DFT results

rutile (titania), Ga(Ti) defect, charge 0, spin 1/2, about C1 symmetry, nucleus: Ga with 6 O at 1.93 to 2.04 Å, part of the defect, 2.04 Å from the atom with the most spin by HSE06 hybrid DFT (remark: the isotropic part lacks core polarization) -> Fermi contact term for ⁶⁹Ga -54.1 MHz, dipolar hyperfine coupling T(⁶⁹Ga) (A∥ = A_iso + 2T) -0.77 MHz
gas-phase dissociation TiCp2Cl⁻ → TiCp2 + Cl⁻ by ωB97M-V//ωB97X-D3(BJ) (remark: not checked against measurements) -> 0 K dissociation energy 1.49 eV
low-cristobalite SiO2(101) with 4.9 single silanol groups per square nanometre, reaction O-H* + Si(nPr)(OMe)3 → O-Si(nPr)(OMe)2* + MeOH (first ligand exchange), surface cell area 1.63 nm² by transition-state theory on ωB97M-V//r2SCAN+rVV10 (remark: r2SCAN+rVV10 missed its lab check on barriers; a higher saddle may lie on the way) -> log₁₀ of the first-order rate constant for reaction from the adsorbed state, in s⁻¹, at 100 °C -0.8, log₁₀ of the first-order rate constant for reaction from the adsorbed state, in s⁻¹, at 200 °C 1.9, log₁₀ of the first-order rate constant for reaction from the adsorbed state, in s⁻¹, at 300 °C 3.7, log₁₀ of the first-order rate constant for reaction from the adsorbed state, in s⁻¹, at 400 °C 4.9
amorphous In-Ga-Zn oxide (In:Ga:Zn = 2:1:1), Zn atom (bonded to 5 O; 3.24 Å from the defect) at an O vacancy (charge +2; the missing O was bonded to 2 In and 2 Ga; nearest metals In at 2.2 Å, In at 2.5 Å, Ga at 2.5 Å, Ga at 2.6 Å and In at 3.0 Å) by HSE06 on r2SCAN geometries (remark: such values missed their lab check; a learned potential made the glass; includes a lasting rearrangement of the glass) -> QCC C_Q for Zn-67 19.6 MHz
bare TiN(100), reaction Ru(chd)(CO)3 → Ru(chd)(CO)2* + CO* (Ru(chd)(CO)3 = tricarbonyl(1,3-cyclohexadiene)ruthenium) at a full inhibitor layer of pyridine (bound by pyridine → C5H4N* + ½ H2; 4.5 per nm²), 1.78 nm² cell by r2SCAN+rVV10 (remark: not checked against measurements; a higher saddle may lie on the way; from a constrained structure, not a true saddle; its electronic state is in doubt) -> activation barrier from the adsorbed state 2.23 eV
single Cu atom on freestanding pristine monolayer 1T-ZrS2 by rev-vdW-DF2 on r2SCAN+rVV10 geometries (remark: the same calculation in r2SCAN+rVV10 missed its lab check) -> binding energy at the most stable site, relative to the free atom (positive = bound) 2.86 eV
the reaction MoOCl* → MoO* + Cl* on Mo(110) by rev-vdW-DF2 -> r(Mo···Cl) of the scissile bond in the transition structure 4.13 Å, magnitude of the imaginary frequency at the transition state in the rigid-slab approximation 69 cm^-1, net charge on the adsorbate at the saddle point (Bader partitioning) -1.47 e, ZPVE correction to the forward barrier height -0.01 eV
single Rh adatom on a pseudomorphic Ru bilayer on Rh(111) by DFT (PBEsol) (remark: the added element's arrangement is assumed) -> shortest interatomic distance to Ru at the equilibrium adsorption site (lowest in energy) 2.43 Å, adsorption height at the most stable site, measured from the clean surface's topmost atom 1.81 Å, Bader charge in the most favourable adsorption site -0.17 e, size of the adatom's Hirshfeld spin moment at its lowest-energy binding site 0.00 μB, ΔE(hcp − fcc) -0.418 eV